Simulation summary

HSE06 predicts that a molybdenum-for-silicon substitution in 4H-silicon carbide (4H polytype, charge -1, spin 3/2, on the quasi-cubic site of Si, about Cs symmetry, nucleus: Si with 4 C at 1.83 to 1.89 Å, 3.12 Å from the atom with the most spin, mean of 2 alike) (remark: the isotropic part lacks core polarization) has an eigenvalue of A(²⁹Si) closest to zero of -11.2 MHz, a ²⁹Si A-tensor principal component of second-largest magnitude of -11.8 MHz and a ²⁹Si A-tensor eigenvalue of greatest magnitude of -14.1 MHz.